{"compound": "alpha-V2O5", "space_group": "Pmmn", "system": "Sn substituting for V, 12.5% Sn", "method": "WC", "calculated largest energy gap near the Fermi level [eV]": 0.439, "calculated gap between the highest occupied and lowest unoccupied levels [eV]": 0.248, "measured": "undoped V2O5 (Pmmn): band gap 2.2 eV (indirect)"}
{"compound": "Sn4SrBa3O8", "space_group": "P1", "method": "SevenNet-l3i5+D3(BJ) (machine-learned potential)", "transverse elastic wave velocity in the polycrystal [km s⁻¹]": 1.950, "Debye temperature from elastic wave velocities [K]": 241.8}
{"compound": "MoSeTe", "space_group": "P-3m1", "system": "nanosheet, 1L nanosheet", "method": "PBE+D3(BJ)", "mean nearest-neighbour (NN) spacing [Å]": 2.599, "vertical height h between the lowest and highest atoms [Å]": 3.495, "length of lattice vector a [Å]": 3.393}
{"compound": "ordered HgSe0.4Te0.6", "space_group": "Imm2", "system": "(100) facet, 9.2 Å thick film", "method": "revPBE+D3", "remark": "doubtful: it includes the strain energy of another functional's geometry", "specific surface energy [J m-2]": 0.32}
{"compound": "Li2Si", "space_group": "R-3m", "method": "r2SCAN", "mean density of states in a window of roughly ±0.2 eV centred on EF [states/eV per atom]": 0.171}
{"compound": "ScAlO3", "space_group": "R3c", "system": "Cd substituting for Al, 1 in 8", "method": "LDA", "total spin moment ms of the cell [Bohr magnetons]": 1, "largest local spin magnetic moment μ_spin [Bohr magnetons]": 0.098}
{"compound": "AuAgS", "space_group": "Cmcm", "system": "(100) facet, 8.9 Å thick film", "method": "PET-OMat-S+D3(BJ) (machine-learned potential)", "specific surface energy [J m-2]": 0.38}
{"compound": "NbSTe", "space_group": "R3m", "system": "sheet, 2 layers", "method": "PBEsol", "remark": "doubtful", "work function Φ [eV]": 4.94}
{"compound": "MnPBr", "space_group": "Pca21", "method": "PBE", "remark": "not the ground state", "V/N [Å3/atom]": 17.1}
{"compound": "ordered In0.5Ga0.5S", "system": "nanosheet", "method": "LDA", "remark": "doubtful", "ionization potential [eV]": 6.54}
{"compound": "ordered InSe0.5S0.5", "space_group": "R3m", "system": "nanosheet, 3 monolayers", "method": "PBE0@PBE", "remark": "doubtful", "ionization potential [eV]": 6.66}
{"compound": "L12 In3Y", "system": "(111) facet, 5.4 Å thick film", "method": "LDA", "remark": "doubtful: it includes the strain energy of another functional's geometry", "specific surface energy [J m-2]": 0.96}
{"compound": "molybdenum monophosphide", "space_group": "P-6m2", "system": "(11-20) facet, 4.8 Å thick film", "method": "PBEsol", "mean density of states in a window of roughly ±0.2 eV centred on EF [states/eV per atom]": 0.414}
{"compound": "TiVCo2Si2", "space_group": "Pmn21", "system": "(100) surface, 7.2 Å film", "method": "LDA", "remark": "doubtful: it includes the strain energy of another functional's geometry", "specific surface energy [J m-2]": 3.26}
{"compound": "RuCoSi4", "space_group": "C2/m", "system": "(110) surface, 3.6 Å film", "method": "r2SCAN", "work function Φ [eV]": 4.68}
{"compound": "ordered GaSe0.5S0.5", "system": "nanosheet", "method": "LDA", "conduction-band effective mass [m_0]": 0.18}